Simulation summary

When tetragonal Al8 Eu1 Fe4 in I4/mmm, no. 139 is calculated with r²SCAN, the Eu 5d partial density of states at the Fermi level per eV per Eu atom is 0.48, the Eu 4f partial density of states at the Fermi level per eV per Eu atom is 1.09, the Fe 3d partial density of states at the Fermi level per eV per Fe atom is 0.94 and the Al 3p partial density of states at the Fermi level per eV per Al atom is 0.19.